DFT results

reduced-density amorphous InGaZnO4 (ρ = 5.53 g cm⁻³), Ga atom (bonded to 4 O at 1.82 to 1.88 Å) (the lower in coupling of 2 such), defect-free quenched configuration #1 by r2SCAN (remark: such values missed their lab check; a learned potential made the glass; the sign means little, as η is near 1) → ⁷¹Ga QCC (C_Q) 12.4 MHz, electric field gradient asymmetry parameter 0.98